Calculated properties

| Crystal | Symmetry | Case | Theory | Average lateral strain [%] |
|---|---|---|---|---|
| Al4Se3S | P3m1 | +0.5% uniaxial strain along [11-20] | PBE+D3(BJ) | -0.112 |
| Cu2GaAlO4 | P-3m1 | +1% uniaxial strain along [11-20] | PBEsol | -0.197 |
| trigonal Te | P3221 | ε_[11-20] = +0.8%, uniaxial | PBEsol | -0.216 |
| WVS3Se | P3m1 | ε_[11-20] = +3%, uniaxial | PBE+D3(BJ) | -0.571 |
| beta-LaSc3B4O12 | R32 | -1% uniaxial strain along [1-100] | PBEsol | 0.416 |
| FeCo3PtNi3 | P4mm | ε_[001] = +2%, uniaxial | PBE | -0.683 |
| VHfSSe3 | P3m1 | ε_[11-20] = +1%, uniaxial | PBE+D3(BJ) | -0.202 |
| MgZn5O6 | P3m1 | ε_[1-100] = -3%, uniaxial | PBEsol | 1.095 |
| GaSc5N6 | P-6m2 | ε_[0001] = -1.5%, uniaxial | r²SCAN | 0.422 |
| Hf5CN4 | R-3m | -1% uniaxial strain along [0001] | PBEsol | 0.280 |
| TiGaAl | I41md | +2% uniaxial strain along [001] | PBEsol | -0.405 |
| β-Ge3N4 | - | ε_[0001] = +1.5%, uniaxial | PBEsol | -0.330 |
| alpha-quartz SiO2 | - | ε_[0001] = +1%, uniaxial | PBEsol | -0.112 |
| BaNi2PAs | P4mm | ε_[110] = +0.8%, uniaxial | PBE | -0.299 |
| CdI2-type PtSe2 | - | ε_[1-100] = +1.2%, uniaxial | PBE+D3(BJ) | -0.456 |
| tetragonal BaTiO3 | P4mm | +1.2% uniaxial strain along [110] | PBEsol | -0.398 |
| Cd7S5Se2 | R3m | ε_[1-100] = +1%, uniaxial | PBEsol | -0.362 |
| GdCl3 | P63/m | +2% uniaxial strain along [0001] | PBEsol | -0.994 |
| In2GaAl2P5 | R3m | ε_[1-100] = +2.4%, uniaxial | r²SCAN | -0.585 |
| TiHfCN | R3m | ε_[0001] = -1.5%, uniaxial | PBEsol | 0.350 |
| NbMoN2 | P-3m1 | ε_[0001] = -4.5%, uniaxial | r²SCAN | 1.333 |
| Sr4PtO6 | R-3c | ε_[1-100] = -2%, uniaxial | PBEsol | 0.590 |
| TaWSe3Te | P3m1 | ε_[1-100] = +2%, uniaxial | rev-vdW-DF2 | -0.428 |
| Sc2InAlN4 | R-3m | ε_[0001] = -2%, uniaxial | PBEsol | 0.406 |